First-principles data

* tetragonal In4SnSe8 (space group I-4, tetragonal): r2SCAN+rVV10 density 5.27 g/cm³, energy above competing phases 31 meV/atom, cohesive energy 3.33 eV/atom
* tetragonal Zr2CdIn (space group P4/mmm, tetragonal): DFT (r2SCAN) density 7.85 g/cm³, energy above competing phases -3 meV/atom, cohesive energy 4.01 eV/atom, states at Fermi level 0.81 per eV per atom